Relaxed structures from a DFT study of Ir on Si's site at the Frank partial of interstitial type in Si (Fd-3m)

They can include metastable forms and reference structures, such as a clean host or a free molecule. Learned potentials proposed many of the starting structures, and made any amorphous part.

The defect in the dipole's cell (IrSi623, charge -1), relaxed in r2SCAN:
624
Lattice="20.0514 -20.3168 -0.0005 20.2121 20.3168 -0.0013 0 0 15.3992" pbc="T T T"
Si 25.355 -12.391 0.019
Si 18.647 -9.76 0.023
Si 14.115 -9.169 0.012
Si 20.896 -9.01 0.038
Si 14.134 -6.776 0.047
Si 30.045 4.012 0.005
Si 30.026 6.465 0.001
Si 25.572 6.777 0.039
Si 18.799 9.022 0.035
Si 25.585 9.171 0.004
Si 21.048 9.771 0.016
Si 14.332 12.405 0.018
Si 25.372 -10.048 0.053
Si 27.656 -9.516 0.093
Si 27.655 -7.134 0.103
Si 20.923 -6.659 0.074
Si 29.917 -6.551 0.108
Si 23.202 -5.969 0.088
Si 16.369 -5.899 0.067
Si 29.939 -4.156 0.131
Si 23.249 -3.593 0.122
Si 16.384 -3.518 0.114
Si 25.533 -2.88 0.136
Si 11.799 -2.813 0.122
Si 18.663 -2.737 0.12
Si 21.044 2.75 0.117
Si 27.91 2.806 0.081
Si 23.326 3.527 0.106
Si 16.454 3.605 0.132
Si 23.335 5.908 0.06
Si 16.496 5.981 0.093
Si 9.776 6.563 0.126
Si 18.776 6.67 0.072
Si 12.04 7.146 0.111
Si 12.036 9.529 0.092
Si 14.321 10.061 0.053
Si 25.493 -0.46 0.215
Si 18.716 -0.365 0.182
Si 20.993 0.377 0.175
Si 14.166 2.896 0.162
Si 9.756 4.166 0.174
Si 27.745 0.322 0.295
Si 14.175 0.474 0.275
Si 11.914 -0.295 0.426
Ir 30.932 1.262 1.426
Si 8.296 -1.34 1.477
Si 6.008 -1.137 1.604
Si 33.243 1.235 1.646
Si 33.614 -1.037 1.7
Si 5.944 1.124 1.661
Si 3.832 1.955 1.746
Si 37.781 1.978 1.747
Si 22.08 18.349 1.739
Si 19.721 -19.145 1.761
Si 6.386 -4.772 1.844
Si 8.503 -3.636 1.843
Si 35.745 -1.887 1.767
Si 22.126 16.007 1.839
Si 19.933 19.161 1.761
Si 24.114 -16.062 1.875
Si 17.555 -15.995 1.852
Si 19.75 -15.201 1.865
Si 26.44 -13.251 1.943
Si 13.084 -13.201 1.893
Si 19.754 -12.868 1.905
Si 15.264 -12.226 1.904
Si 21.99 -12.136 1.922
Si 15.276 -9.87 1.935
Si 10.812 -9.579 1.9
Si 10.859 -7.199 1.893
Si 33.316 -4.726 1.899
Si 35.598 -4.204 1.872
Si 6.359 4.74 1.9
Si 33.312 4.797 1.876
Si 28.855 7.187 1.898
Si 22.198 9.029 1.943
Si 28.898 9.571 1.895
Si 24.428 9.883 1.925
Si 17.702 12.159 1.917
Si 24.433 12.242 1.889
Si 19.937 12.887 1.898
Si 26.617 13.217 1.87
Si 13.246 13.265 1.944
Si 19.929 15.22 1.857
Si 28.739 -10.437 2.021
Si 22.02 -9.798 1.959
Si 24.297 -9.162 1.979
Si 17.503 -9.014 1.951
Si 30.995 -7.486 2.021
Si 24.332 -6.792 2.008
Si 17.522 -6.653 1.988
Si 26.618 -6.154 2.026
Si 12.978 -6.032 1.974
Si 19.784 -5.878 2.002
Si 26.691 -3.726 2.047
Si 12.969 -3.594 2.036
Si 19.82 -3.514 2.04
Si 15.229 -2.735 2.047
Si 24.492 2.744 2.033
Si 19.889 3.529 2.038
Si 31.29 3.507 1.954
Si 26.761 3.591 2.016
Si 19.92 5.893 1.999
Si 26.732 6.029 1.964
Si 13.107 6.21 2.04
Si 22.184 6.666 1.981
Si 15.388 6.828 2.014
Si 8.693 7.5 2.036
Si 15.409 9.192 1.979
Si 17.684 9.823 1.957
Si 10.953 10.45 2.019
Si 28.982 -3.029 2.057
Si 22.109 -2.785 2.051
Si 22.143 -0.409 2.105
Si 24.412 0.348 2.144
Si 17.574 0.422 2.115
Si 17.6 2.799 2.059
Si 10.791 3.158 2.134
Si 13.07 3.802 2.077
Si 29.033 -0.504 2.189
Si 15.306 -0.339 2.172
Si 10.874 0.719 2.426
Si 8.822 -0.068 3.338
Si 30.989 0.245 3.459
Si 34.547 1.931 3.497
Si 5.029 -1.929 3.551
Si 36.726 1.184 3.636
Si 7.145 1.595 3.581
Si 20.741 -18.342 3.688
Si 32.514 -1.57 3.676
Si 2.874 -1.159 3.654
Si 36.82 -1.129 3.668
Si 2.829 1.154 3.67
Si 18.908 18.363 3.682
Si 20.828 -16 3.784
Si 23.045 -15.261 3.802
Si 16.469 -15.228 3.788
Si 16.432 -12.905 3.821
Si 23.078 -12.947 3.843
Si 18.644 -12.096 3.834
Si 11.955 -10.229 3.831
Si 9.709 -6.543 3.808
Si 5.18 -4.219 3.759
Si 9.727 -4.152 3.791
Si 32.246 -3.864 3.831
Si 7.442 3.88 3.821
Si 30.011 4.173 3.824
Si 34.52 4.222 3.78
Si 29.995 6.552 3.823
Si 32.123 7.726 3.816
Si 27.75 10.237 3.82
Si 21.05 12.112 3.825
Si 27.789 12.604 3.798
Si 23.264 12.918 3.809
Si 16.609 12.972 3.835
Si 23.223 15.24 3.769
Si 16.631 15.289 3.789
Si 18.85 16.019 3.775
Si 25.357 -12.387 3.867
Si 25.376 -10.042 3.901
Si 18.653 -9.754 3.871
Si 27.659 -9.508 3.94
Si 14.117 -9.161 3.862
Si 20.903 -9.003 3.887
Si 27.658 -7.122 3.948
Si 14.135 -6.77 3.897
Si 20.933 -6.651 3.921
Si 29.916 -6.526 3.948
Si 23.214 -5.958 3.936
Si 16.37 -5.896 3.917
Si 23.329 3.526 3.949
Si 23.337 5.907 3.908
Si 16.496 5.981 3.942
Si 18.776 6.67 3.921
Si 25.574 6.777 3.885
Si 18.799 9.022 3.884
Si 25.588 9.171 3.851
Si 12.036 9.529 3.94
Si 21.048 9.77 3.864
Si 14.321 10.059 3.902
Si 14.333 12.402 3.865
Si 29.933 -4.117 3.97
Si 23.269 -3.582 3.967
Si 16.386 -3.516 3.964
Si 25.562 -2.866 3.981
Si 11.799 -2.812 3.971
Si 18.665 -2.736 3.968
Si 18.719 -0.364 4.03
Si 20.998 0.377 4.022
Si 21.048 2.749 3.964
Si 27.944 2.83 3.954
Si 14.166 2.896 4.011
Si 16.454 3.605 3.981
Si 9.755 4.166 4.024
Si 9.775 6.563 3.976
Si 12.04 7.146 3.961
Si 25.601 -0.448 4.071
Si 27.906 0.311 4.144
Si 14.174 0.474 4.125
Si 11.912 -0.294 4.276
Si 8.296 -1.339 5.327
Si 31.51 1.434 5.439
Si 6.008 -1.138 5.453
Si 5.942 1.123 5.511
Si 33.773 1.172 5.509
Si 19.709 -19.143 5.6
Si 35.865 -1.942 5.612
Si 33.768 -1.094 5.565
Si 3.832 1.955 5.596
Si 37.766 1.982 5.576
Si 22.074 18.352 5.587
Si 19.925 19.161 5.605
Si 24.115 -16.062 5.723
Si 17.562 -15.994 5.705
Si 19.756 -15.204 5.716
Si 13.092 -13.19 5.737
Si 10.859 -7.191 5.745
Si 6.386 -4.772 5.693
Si 33.335 -4.729 5.748
Si 35.629 -4.24 5.723
Si 8.503 -3.635 5.693
Si 31.213 3.709 5.748
Si 6.359 4.741 5.749
Si 33.332 4.807 5.714
Si 28.845 7.213 5.749
Si 24.433 12.241 5.737
Si 19.938 12.886 5.746
Si 26.617 13.217 5.719
Si 19.93 15.218 5.703
Si 22.126 16.009 5.687
Si 26.441 -13.249 5.791
Si 19.754 -12.871 5.754
Si 15.271 -12.219 5.751
Si 21.989 -12.142 5.772
Si 15.278 -9.865 5.783
Si 22.013 -9.805 5.809
Si 10.811 -9.568 5.753
Si 24.289 -9.176 5.828
Si 17.506 -9.011 5.799
Si 17.525 -6.65 5.836
Si 12.978 -6.027 5.824
Si 19.788 -5.876 5.849
Si 19.92 5.893 5.848
Si 26.73 6.039 5.816
Si 22.184 6.666 5.829
Si 22.199 9.029 5.791
Si 15.41 9.192 5.828
Si 28.896 9.593 5.751
Si 17.684 9.824 5.804
Si 24.429 9.883 5.772
Si 17.702 12.162 5.763
Si 13.253 13.263 5.79
Si 28.74 -10.433 5.869
Si 30.997 -7.474 5.863
Si 24.314 -6.812 5.858
Si 26.594 -6.19 5.878
Si 26.638 -3.781 5.904
Si 12.968 -3.592 5.886
Si 19.825 -3.512 5.886
Si 28.916 -3.135 5.946
Si 22.116 -2.783 5.894
Si 15.229 -2.733 5.896
Si 22.157 -0.408 5.945
Si 24.488 2.746 5.879
Si 17.6 2.799 5.907
Si 19.89 3.529 5.885
Si 26.748 3.603 5.86
Si 13.069 3.801 5.926
Si 13.107 6.209 5.889
Si 15.388 6.828 5.864
Si 8.693 7.502 5.884
Si 10.953 10.458 5.864
Si 15.306 -0.338 6.021
Si 17.574 0.423 5.961
Si 24.436 0.35 5.971
Si 10.79 3.157 5.983
Si 28.857 -0.695 6.204
Si 10.869 0.719 6.277
Si 8.816 -0.067 7.191
Si 30.884 0.071 7.191
Si 5.03 -1.931 7.4
Si 7.137 1.595 7.434
Si 20.732 -18.344 7.535
Si 32.556 -1.583 7.467
Si 2.874 -1.16 7.502
Si 36.854 -1.139 7.538
Si 2.823 1.154 7.517
Si 36.841 1.175 7.534
Si 34.703 1.957 7.464
Si 18.935 18.355 7.547
Si 20.829 -16.002 7.636
Si 16.475 -15.219 7.637
Si 5.182 -4.221 7.61
Si 9.725 -4.15 7.643
Si 34.523 4.245 7.633
Si 23.225 15.24 7.617
Si 18.861 16.013 7.629
Si 23.046 -15.265 7.653
Si 16.435 -12.898 7.672
Si 23.077 -12.95 7.694
Si 25.356 -12.391 7.718
Si 18.647 -12.094 7.684
Si 11.958 -10.227 7.678
Si 18.652 -9.754 7.721
Si 14.118 -9.159 7.71
Si 20.9 -9.006 7.737
Si 14.136 -6.768 7.746
Si 9.707 -6.541 7.659
Si 32.254 -3.871 7.667
Si 7.44 3.879 7.671
Si 29.961 4.185 7.671
Si 29.987 6.568 7.671
Si 25.569 6.781 7.736
Si 32.124 7.727 7.661
Si 18.799 9.023 7.732
Si 25.583 9.175 7.703
Si 21.049 9.77 7.713
Si 27.743 10.246 7.675
Si 21.051 12.112 7.674
Si 14.336 12.4 7.715
Si 27.785 12.61 7.652
Si 23.265 12.918 7.658
Si 16.615 12.961 7.69
Si 16.645 15.274 7.65
Si 25.373 -10.047 7.751
Si 27.657 -9.516 7.791
Si 27.656 -7.133 7.8
Si 20.926 -6.655 7.772
Si 29.92 -6.55 7.807
Si 23.205 -5.967 7.786
Si 16.371 -5.895 7.765
Si 29.94 -4.153 7.841
Si 23.251 -3.591 7.82
Si 16.386 -3.515 7.812
Si 25.537 -2.883 7.839
Si 11.798 -2.812 7.821
Si 18.666 -2.735 7.815
Si 21.045 2.75 7.812
Si 27.904 2.825 7.802
Si 23.325 3.527 7.798
Si 16.453 3.604 7.829
Si 23.334 5.909 7.758
Si 16.497 5.98 7.791
Si 9.774 6.562 7.825
Si 18.776 6.671 7.769
Si 12.039 7.146 7.809
Si 12.036 9.53 7.787
Si 14.322 10.057 7.751
Si 25.535 -0.461 7.939
Si 18.72 -0.363 7.874
Si 21 0.377 7.862
Si 14.165 2.896 7.86
Si 9.754 4.165 7.873
Si 14.172 0.474 7.972
Si 11.911 -0.294 8.124
Si 27.799 0.304 8.062
Si 8.29 -1.34 9.179
Si 31.39 1.353 9.167
Si 6.001 -1.138 9.306
Si 33.676 1.154 9.332
Si 33.737 -1.108 9.403
Si 5.929 1.123 9.364
Si 22.091 18.348 9.442
Si 19.75 -19.146 9.477
Si 6.385 -4.774 9.548
Si 8.501 -3.636 9.545
Si 35.845 -1.942 9.458
Si 3.814 1.952 9.453
Si 37.821 1.985 9.473
Si 22.132 16.006 9.539
Si 19.947 19.159 9.466
Si 24.113 -16.066 9.576
Si 17.564 -15.99 9.556
Si 19.757 -15.202 9.567
Si 26.438 -13.254 9.642
Si 13.08 -13.205 9.582
Si 19.754 -12.871 9.606
Si 15.263 -12.229 9.6
Si 21.988 -12.144 9.622
Si 15.272 -9.872 9.633
Si 10.81 -9.574 9.601
Si 17.501 -9.017 9.649
Si 10.857 -7.195 9.594
Si 33.33 -4.732 9.595
Si 35.625 -4.243 9.572
Si 31.192 3.646 9.557
Si 6.357 4.737 9.599
Si 33.307 4.786 9.56
Si 28.842 7.211 9.607
Si 22.197 9.031 9.643
Si 28.89 9.588 9.602
Si 24.427 9.886 9.625
Si 17.706 12.154 9.617
Si 24.432 12.244 9.589
Si 19.941 12.883 9.597
Si 26.618 13.214 9.577
Si 13.252 13.258 9.638
Si 19.938 15.215 9.557
Si 28.738 -10.44 9.719
Si 22.01 -9.809 9.659
Si 24.285 -9.182 9.678
Si 30.999 -7.494 9.718
Si 24.307 -6.819 9.708
Si 17.519 -6.655 9.686
Si 26.587 -6.202 9.729
Si 12.978 -6.03 9.674
Si 19.781 -5.881 9.7
Si 12.968 -3.594 9.735
Si 19.814 -3.517 9.737
Si 22.101 -2.788 9.747
Si 15.229 -2.735 9.745
Si 24.473 2.745 9.733
Si 19.887 3.53 9.734
Si 26.735 3.6 9.721
Si 19.919 5.895 9.698
Si 26.723 6.04 9.666
Si 13.107 6.21 9.738
Si 22.183 6.668 9.68
Si 15.389 6.825 9.712
Si 8.691 7.497 9.735
Si 15.411 9.188 9.677
Si 17.686 9.819 9.656
Si 10.954 10.444 9.716
Si 26.624 -3.795 9.755
Si 28.902 -3.153 9.797
Si 22.127 -0.411 9.797
Si 24.393 0.347 9.836
Si 17.572 0.422 9.807
Si 17.598 2.799 9.756
Si 10.79 3.157 9.833
Si 13.07 3.802 9.776
Si 15.304 -0.339 9.868
Si 28.82 -0.715 10.068
Si 10.873 0.718 10.125
Si 8.82 -0.066 11.037
Si 30.856 0.075 11.013
Si 5.028 -1.928 11.257
Si 32.528 -1.585 11.313
Si 7.142 1.595 11.278
Si 34.622 1.938 11.296
Si 20.73 -18.346 11.421
Si 2.871 -1.16 11.365
Si 36.845 -1.14 11.38
Si 2.821 1.153 11.389
Si 36.781 1.174 11.373
Si 18.929 18.357 11.392
Si 20.826 -16.003 11.489
Si 23.043 -15.266 11.504
Si 16.462 -15.229 11.483
Si 23.074 -12.952 11.545
Si 16.426 -12.907 11.521
Si 18.639 -12.1 11.534
Si 11.955 -10.236 11.527
Si 9.709 -6.545 11.511
Si 5.179 -4.218 11.463
Si 9.727 -4.153 11.493
Si 32.243 -3.875 11.513
Si 7.441 3.88 11.521
Si 29.974 4.146 11.509
Si 34.506 4.231 11.477
Si 29.995 6.539 11.516
Si 32.122 7.716 11.511
Si 27.752 10.228 11.537
Si 21.05 12.112 11.528
Si 27.791 12.598 11.509
Si 23.263 12.918 11.511
Si 16.616 12.96 11.538
Si 23.223 15.241 11.473
Si 16.645 15.274 11.498
Si 18.86 16.014 11.477
Si 25.354 -12.395 11.568
Si 25.369 -10.052 11.602
Si 18.646 -9.76 11.571
Si 27.654 -9.523 11.641
Si 14.115 -9.165 11.561
Si 20.894 -9.012 11.587
Si 14.134 -6.773 11.596
Si 20.919 -6.661 11.622
Si 23.197 -5.975 11.637
Si 16.368 -5.898 11.616
Si 23.333 5.91 11.609
Si 16.496 5.981 11.642
Si 18.776 6.671 11.622
Si 25.57 6.783 11.589
Si 18.798 9.023 11.586
Si 25.585 9.174 11.554
Si 12.037 9.526 11.64
Si 21.048 9.77 11.566
Si 14.323 10.052 11.599
Si 14.339 12.393 11.56
Si 27.649 -7.143 11.651
Si 29.915 -6.564 11.655
Si 29.929 -4.173 11.687
Si 23.239 -3.599 11.669
Si 16.383 -3.518 11.663
Si 25.523 -2.896 11.689
Si 11.799 -2.813 11.671
Si 18.661 -2.738 11.667
Si 18.707 -0.365 11.724
Si 20.979 0.378 11.713
Si 21.037 2.751 11.663
Si 27.897 2.811 11.654
Si 14.166 2.896 11.71
Si 23.316 3.53 11.651
Si 16.454 3.604 11.681
Si 9.755 4.164 11.723
Si 9.775 6.561 11.675
Si 12.039 7.144 11.66
Si 25.506 -0.474 11.786
Si 14.175 0.474 11.823
Si 27.762 0.28 11.916
Si 11.914 -0.295 11.974
Si 8.299 -1.339 13.027
Si 31.335 1.297 13.028
Si 6.011 -1.137 13.156
Si 33.734 -1.113 13.241
Si 5.949 1.124 13.213
Si 33.629 1.149 13.199
Si 19.683 -19.144 13.337
Si 35.843 -1.94 13.302
Si 3.839 1.955 13.302
Si 37.729 1.975 13.341
Si 22.069 18.352 13.298
Si 19.917 19.161 13.325
Si 24.115 -16.062 13.426
Si 17.547 -15.999 13.406
Si 19.744 -15.209 13.416
Si 13.076 -13.217 13.432
Si 15.257 -12.234 13.45
Si 10.857 -7.203 13.445
Si 6.386 -4.771 13.395
Si 33.336 -4.746 13.429
Si 35.626 -4.241 13.415
Si 8.503 -3.635 13.394
Si 31.2 3.599 13.399
Si 6.359 4.74 13.45
Si 33.301 4.774 13.409
Si 24.432 12.242 13.44
Si 19.937 12.887 13.449
Si 26.616 13.218 13.423
Si 19.928 15.219 13.411
Si 22.123 16.009 13.391
Si 26.44 -13.251 13.493
Si 19.745 -12.878 13.456
Si 21.98 -12.151 13.472
Si 15.271 -9.876 13.483
Si 22.003 -9.817 13.509
Si 10.811 -9.585 13.454
Si 24.276 -9.192 13.529
Si 17.499 -9.019 13.5
Si 17.519 -6.657 13.537
Si 12.977 -6.034 13.525
Si 19.919 5.893 13.549
Si 26.727 6.036 13.515
Si 22.183 6.667 13.532
Si 28.871 7.157 13.477
Si 22.197 9.029 13.494
Si 15.409 9.192 13.53
Si 28.903 9.551 13.463
Si 17.684 9.825 13.509
Si 24.427 9.883 13.476
Si 17.701 12.162 13.472
Si 13.254 13.25 13.48
Si 28.739 -10.438 13.571
Si 31 -7.491 13.57
Si 24.295 -6.833 13.559
Si 26.571 -6.221 13.579
Si 19.781 -5.882 13.551
Si 26.6 -3.825 13.604
Si 12.968 -3.596 13.586
Si 19.815 -3.518 13.588
Si 28.866 -3.194 13.631
Si 22.102 -2.787 13.599
Si 15.229 -2.736 13.596
Si 22.112 -0.409 13.643
Si 24.47 2.746 13.579
Si 17.599 2.799 13.609
Si 19.888 3.529 13.588
Si 26.732 3.606 13.565
Si 13.071 3.802 13.626
Si 13.107 6.21 13.589
Si 15.389 6.828 13.564
Si 8.693 7.499 13.585
Si 10.954 10.447 13.567
Si 15.306 -0.339 13.721
Si 17.573 0.422 13.663
Si 24.37 0.35 13.677
Si 10.791 3.157 13.683
Si 28.79 -0.778 13.864
Si 10.875 0.719 13.976
Si 30.792 -0.068 14.835
Si 8.824 -0.069 14.889
Si 5.031 -1.929 15.101
Si 32.522 -1.633 15.132
Si 7.15 1.595 15.132
Si 20.74 -18.343 15.244
Si 2.876 -1.159 15.206
Si 36.8 -1.137 15.248
Si 2.829 1.154 15.221
Si 34.49 1.929 15.211
Si 20.825 -16.001 15.336
Si 16.452 -15.234 15.334
Si 5.18 -4.219 15.31
Si 9.727 -4.153 15.341
Si 32.256 -3.909 15.344
Si 36.681 1.175 15.26
Si 34.493 4.23 15.333
Si 23.223 15.241 15.319
Si 18.846 16.019 15.331
Si 18.894 18.364 15.254
Si 23.043 -15.263 15.353
Si 16.421 -12.91 15.372
Si 23.076 -12.949 15.394
Si 18.635 -12.101 15.384
Si 11.956 -10.247 15.379
Si 9.708 -6.544 15.358
Si 7.443 3.881 15.371
Si 32.122 7.7 15.366
Si 27.748 10.235 15.374
Si 21.05 12.112 15.377
Si 27.789 12.603 15.35
Si 23.263 12.918 15.36
Si 16.608 12.973 15.395
Si 16.628 15.291 15.358
